DFT results

Q: What does r2SCAN ΔSCF on r2SCAN+rVV10 geometries give for a surface Ru atom (bonded to O and 9 Ru, and to S of the adsorbate; 1.1 Å below the adsorbate-free surface's top heavy atom; one of 2 alike) beside intact adsorbed SO2 on Ru(0001), with a quarter layer of O in hcp hollows (2×2) (coverage 0.99 per nm²)?
A: The Ru 3d5/2 binding energy (referenced to the Fermi level, calibrated to one measured line) is 280.03 eV, the XPS chemical shift of Ru 3d5/2 from the substrate component is 0.04 eV, the Ru 3d5/2 CLS in the initial-state approximation, relative to the substrate peak is 0.01 eV and the ΔBE_final(Ru 3d5/2) vs. substrate peak is 0.03 eV.